DFT (r2SCAN) run on cubic Ti8ON7 in Fm-3m, No. 225 finished: resistivity at 300 K = 32.0 μΩ cm
DFT (r2SCAN) run on TaO(AsO4) in Pnma (remark: has imaginary modes) finished: electronic permittivity = 3.54, refractive index = 1.88, birefringence = 0.092, reflectance below the gap = 0.093, electronic polarisability = 12.1 Å³ per formula unit, highest polar longitudinal frequency = 1082 cm-1